We ran CCSD(T)//ωB97X-D3(BJ) on gaseous ZnEtF (name: ethylfluorozinc) (remark: not checked against measurements; the ion is at best metastable; a dipole-bound anion wouldn't show in this basis) and found that its adiabatic EA is -0.05 eV. When the cleavage of the Si–C bond in Si(OH)3-CH2SiH3 (model cluster for SiC or SiCO) by aqueous OH⁻ (1 further explicit water, etchant at 1 mol/L, associative path) is calculated with PBE0-D3(BJ)/SMD//B3LYP-D4 (remark: this method missed its lab check; with so few waters the separated reactants lie too high, so the etchant seems too reactive), the G(reactant complex) − G(separated reactants) at 25 °C is -25.7 kJ/mol, the Gibbs free energy of the first transition state (Si-O bond formation and H transfer) relative to the separated reactants at 25 °C is 30.8 kJ/mol, the ΔGIM relative to the sum of the isolated reactants (adduct intermediate, T = 25 °C) is 7.6 kJ/mol, the ΔG of TS2 vs. separated reactants (Si–C cleavage + H transfer, 25 °C) is 67.2 kJ/mol and the ΔG of the product complex vs. separated reactants (25 °C) is -95.8 kJ/mol. We ran ωB97M-V//ωB97X-D3(BJ) on the gas-phase dissociation BH2(SiMe3)⁺ (rearranged) → BH2⁺ + SiMe3 (remark: not checked against measurements) and found that its dissociation energy D_0 is 3.69 eV. We ran PBE0-D3(BJ)/SMD//B3LYP-D4 on the formation of Si(OH)3(ONH2) and SiH3(NHSiH3) from NH2OH and Si(OH)3(N(SiH3)2) in an aqueous medium (purely implicit solvation in pure water, undissociated molecules at 1 M) (remark: checked against only a few measurements) and found that its Gibbs free energy change for the reaction at 25 °C is -21.7 kJ/mol. We ran DFT-r2SCAN on an O atom (bonded to 4 Zn; 3.99 Å from the defect) at an O vacancy holding two H (charge 0; as two H on metals; the missing O was bonded to 1 In and 3 Zn; nearest metals Zn at 2.1 Å, Zn at 2.1 Å, Zn at 2.3 Å, In at 2.3 Å and Zn at 3.2 Å) in In-Zn-O in the amorphous phase (In:Zn at. ratio 1:3) (remark: such values missed their lab check; a learned potential made the glass) and found that its ¹⁷O C_Q is 3.86 MHz and its ηQ is 0.76. We ran LAK on r2SCAN geometries on an O atom (bonded to 1 In and 3 Zn; 3.58 Å from the defect) at an O vacancy (charge 0; the missing O was bonded to 1 In and 3 Zn; nearest metals In at 1.3 Å, Zn at 1.7 Å, Zn at 2.4 Å, Zn at 2.6 Å and Zn at 3.5 Å) in amorphous In-Zn oxide (In:Zn = 1:2) (remark: such values missed their lab check; a learned potential made the glass) and found that its ¹⁷O C_Q is 2.48 MHz. When the recoil ejection of Cl from the surface of Si(111):H (1 H per top Si) + 0.9 HCl/nm² (PKA: Cl with 1 Cl–Si bond to the surface, depth from topmost atom: 0.15 Å, direction: outward normal, cell: 1.15 nm², temperature: 0 K) is calculated with DFT-r2SCAN, the initial length of the Cl–Si bond to the surface is 2.09 angstrom and the Bader partial charge on the recoil chlorine atom before it is kicked is -0.76 e. We ran r2SCAN + harmonic transition-state theory on a Si DB with three O nearest neighbours near the interface of SiO2/4H-SiC, polar faces (4.6 Å into the amorphous SiO2 from interface 1, the Si face, (0001), of 4H-SiC against SiO2, total charge +1, reaction: Si-H + H on an anion → bare Si + H2) (remark: one path at one site in one model; the bonds that change differ from those named; only H's modes are counted; no tunnelling; the same calculation in HSE06 missed its lab check) and found that its forward kinetic isotope effect, kH/kD, at 125 °C is 3.9, its forward kinetic isotope effect, kH/kD, at 400 °C is 2.3, its kinetic isotope effect on the reverse rate constant, kH/kD, at 125 °C is 1.5 and its kinetic isotope effect on the reverse rate constant, kH/kD, at 400 °C is 1.7. When CH3N(CH2)CH3 adsorbed on the Rh (111) facet is calculated with optB88-vdW//rev-vdW-DF2 (remark: the same calculation in rev-vdW-DF2 missed its lab check), the energy of formation from CH4(g), NH3(g) and H2(g) is 1.60 eV. We ran DFT-PBEsol on wurtzite GaN with Be on 18.8% of the cation sites and compensating vacancies on 6.25% of the N sites (stress-free, one quasi-random Ga39Be9N45 cell) (remark: not checked against measurements) and found that its static dielectric constant in the c-plane, strain-clamped is 9.70 and its εzz (static, z ∥ c) at constant strain is 10.96. We ran RPBE ΔSCF on r2SCAN+rVV10 geometries on a Zr atom (bonded to 4 N, and to Ru of the surface) of intact adsorbed Zr(NMe2)4 on bare Ru(0001) (coverage 0.99 per nm²) (remark: its lab check passed, but had no case like this; its calibration, in a metal, may not carry over; less sure for a transition metal in a compound) and found that its Zr 3d5/2 binding energy (referenced to the Fermi level, calibrated to one measured line) is 179.78 eV. When gaseous In(NMe3)⁻ (triplet, anion of: (trimethylamine)indium) is calculated with ωB97X-D3(BJ) (remark: more diffuse functions might bind the anion more; the ion is at best metastable), the In–N interatomic distance is 2.747 angstrom. When Al(CH3)3Br_ads + MoO2Br_ads → Al(CH3)2Br_ads + MoO2(CH3)Br_ads over Mo(321) is calculated with harmonic transition-state theory on optB88-vdW//rev-vdW-DF2 (remark: the same calculation in rev-vdW-DF2 missed its lab check on barriers; the program warned about an electronic state; close to its periodic image, so may depend on the cell's size; the path may rise further; only an estimate, as no saddle converged; further bonds break past the saddle), the log10(kf/s⁻¹) at 200 °C, per site at unit coverages is 9.0, the log10(kf/s⁻¹) at 300 °C, per site at unit coverages is 9.5, the log10(kf/s⁻¹) at 400 °C, per site at unit coverages is 10.0 and the log10 of the reverse rate constant in s⁻¹ at 300 °C, per site at unit coverages is 5.3. When a free-standing 0.69 nm thick (111) film of Al (space group Fm-3m) (3 atomic layers, 300 K, current along [1-21]) is calculated with RPBE on rescaled r2SCAN geometries (remark: not checked against measurements), the ballistic conductance normalised to width is 10.9 G₀/nm, the ballistic conductance per unit cross-sectional area is 1.20 ×10¹⁵ S/m², the Sharvin conductance per unit area relative to the bulk value is 0.808 and the bulk-normalized conductivity (CRTA, same τ as bulk) is 0.686. We ran r2SCAN+rVV10 on Si(OEt)4 adsorbed on fluorinated wurtzite ZnO(10-10), with 11.9 F per nm² (molecular adsorption, coverage 0.50 nm⁻²) (remark: the surface is metastable, as it has a lower form; a bond of the surface opens) and found that its Bader charge on the adsorbate (net, positive for electron loss) is 0.19 e and its ΔE_vac on adsorption is -0.84 eV. When the reaction Si-O + H2 → Si-H + H-O of one molecule with one Si-O bond in BPSG dielectric containing three boron and two phosphorus atoms per 14 silicon atoms (represented by Si28B6P4O75) (for one 1.6 Å Si–O bond chosen for its low-energy transition state, attacked Si coordinated by 4 O, leaving O by 2 Si, Si–O–Si angle 149°) is calculated with r2SCAN+rVV10 (remark: not checked against measurements; the glass is a bond-switching model), the pre-reactive complex energy relative to the separated reactants (free molecule and empty glass) is 0.12 eV. When Y single atom on pristine InSe monolayer, free-standing is calculated with rev-vdW-DF2 on r2SCAN+rVV10 geometries (remark: not checked against measurements; a lower state that displaces an atom of the sheet isn't counted), the penetration barrier through the sheet from the most stable site is 2.08 eV. When the reaction NiCp2* → Ni(cyclo[CCHCHCHCH])(Cp)* + H* on Si-terminated NiSi2(111) is calculated with harmonic transition-state theory on RPBE//rev-vdW-DF2, the log10 k_fwd (s⁻¹) at 200 °C is 3.0, the log10 k_fwd (s⁻¹) at 300 °C is 5.0, the log10 k_fwd (s⁻¹) at 400 °C is 6.4, the log10 of the reverse rate constant in s⁻¹ at 300 °C, per site at unit coverages is -0.9 and the log10 of the reactive uptake coefficient per gas-surface collision at T = 300 °C is -13.2. We ran HSE06 on r2SCAN geometries on an interstitial Sb atom in organosilicate glass (SiCOH) with 25% CH2 bridges (defect charge +2, EF at mid-gap, mean over cells (lowest-energy site in each)) (remark: not checked against measurements; the glass is a bond-switching model) and found that its solution energy referenced to the isolated Sb atom is 3.25 eV. We ran DFT-HSE06 on the Y adatom defect in free-standing monolayer InSe (remark: the same atoms are lower as another defect; such sites, shapes and spins missed their lab check) and found that its h_Y above the outer atomic plane (q = +1) is 1.07 angstrom, its Bader partial charge on the Y atom, cell charge +1 is 1.76 e, its spin magnetic moment per supercell, charge state 0 is 1 μ_B, its nearest-neighbor distance of the Y atom (to Se) in the 0 charge state is 2.74 angstrom, its Bader partial charge on the Y atom, cell charge 0 is 1.74 e and its spin magnetic moment per supercell, charge state -1 is 0.0 μ_B. When an ordered monolayer of the carboxylic acid C3H6O2 (R-COOH → RCOO* + H*, R = ethyl, H* on a surface anion) on pristine α-Al2O3(0001) (coverage 2.56 molecules nm⁻², 1 per surface cell) is calculated with rev-vdW-DF2 (remark: this kind of calculation missed its lab check), the monolayer height, measured from the uncoated surface's highest atom to the molecules' highest atom with H omitted is 4.9 angstrom. We ran r2SCAN+rVV10 on beryllium- and tin-codoped wurtzite GaN, with 25% and 25% of cation sites occupied, respectively (σ = 0, monodomain, single SQS configuration, Ga24Be12Sn12N48) (remark: not checked against measurements) and found that its 33 component of the piezoelectric stress tensor e is 1.11 C/m², its 31 component of the piezoelectric stress tensor e is -0.46 C/m², its 15 component of the piezoelectric stress tensor e is -0.24 C/m² and its e31,f is -0.79 C/m². We ran PW6B95-D3(BJ)//ωB97X-D3(BJ) on the gas-phase ligand exchange SiH(CH3)3 + AlCl3 → SiHCl(CH3)2 + Al(CH3)Cl2 (remark: not checked against measurements) and found that its ΔH‡ (298 K, singlet path, vs. separated reactants) is 96.5 kJ/mol. We ran r2SCAN-D4//ωB97X-D3(BJ) on gaseous GeCl(NMe2)2 (name: chlorobis(dimethylamido)germanium) (remark: not checked against measurements) and found that its vertical ionization potential is 7.43 eV, its adiabatic ionization energy is 6.57 eV, its vertical electron affinity EA_v is 1.45 eV, its adiabatic EA is 2.29 eV and its vertical detachment energy of the anion is 2.55 eV. We ran r2SCAN+rVV10 on regular In–O bond near the interface between amorphous InGaZn4O7 and amorphous Al2O3 on top of it (2.0 Å into the amorphous InGaZn4O7 from interface 2, total charge 0, reaction: In-O + H2 → In-H + H-O) (remark: one path at one site in one model; not checked against measurements) and found that its barrier for the forward reaction is 0.81 eV, its reverse activation energy is 0.48 eV and its reaction energy is 0.33 eV. We ran ωB97X-D3(BJ) on gaseous MoOCl(OMe)⁻ (doublet, anion of: chloro(methoxo)oxomolybdenum) and found that its Cl Hirshfeld spin population is 0.06 and its Hirshfeld spin pop. on OMe is 0.05. We ran ωB97M-V/SMD//B3LYP-D4 on Si-O bond breaking by H3PO4(aq) in SiO2 modeled as a SiF3-OSi(OH)F2 cluster (3 additional explicit waters, etchant concentration 1 mol/L, associative mechanism, alternative to the lowest-energy path located) (remark: this method missed its lab check; the vibrations don't confirm a saddle) and found that its maximum Gibbs energy rise from the reactants or any minimum to a later transition state at 25 °C is 59.0 kJ/mol. When an interstitial Cd atom in organosilicate glass (SiCOH) with 25% CH2 bridges (EF − E_VBM = Eg/2) is calculated with DFT-r2SCAN (remark: not checked against measurements; the glass is a bond-switching model; no lower charge was tried), the q of the most stable charge state is 0.00 e. We ran DFT-r2SCAN on polar orthorhombic (Pca21) ZrO2 with Ge on 6.25% of the cation sites ((001) film at +1% biaxial strain, one quasi-random Zr30Ge2O64 cell, single domain, axis 1 the long one and 3 along the polarization as counted from fluorite) (remark: not checked against measurements) and found that its stiffness coefficient C44 is 75 GPa, its stiffness coefficient C55 is 36 GPa and its stiffness coefficient C66 is 78 GPa. When [Al(C6H6NO6)(H2O)2] in water (octahedral, singlet, ligand bound by 1 amine N and 3 carboxyl O; ligand, in any protonation state: nitrilotriacetate) is calculated with ωB97M-V/SMD//B3LYP-D4 with 12 explicit outer waters, the intrinsic atomic orbital charge summed over the explicit outer waters is 0.12 e. When Br at a vacancy trap on the Al sublattice of CuAl2 (copper dialuminide) (space group I4/mcm) (Br coordinated by 6 Al and 4 Cu) is calculated with RPBE on rescaled r2SCAN geometries (remark: not checked against measurements; the small cell strains the interstitial, raising its energy), the interstitial Br–vacancy binding energy without zero-point correction (positive = attractive) is 1.86 eV and the trapping energy of interstitial bromine at the vacancy (positive if trapping is favourable, including r2SCAN zero-point energy) is 1.86 eV. We ran DFT-HSE06 on a Ga vacancy decorated with 3 H near the a-HfO2/a-InGa3Zn2O8 heterointerface (3.0 Å deep in a-InGa3Zn2O8, measured from interface 1) (remark: one site in one model) and found that its net magnetic moment (spin only) in charge state +3 is 1 μ_B and its largest atomic Hirshfeld spin population, on O, charge state +3 is 0.48 μ_B.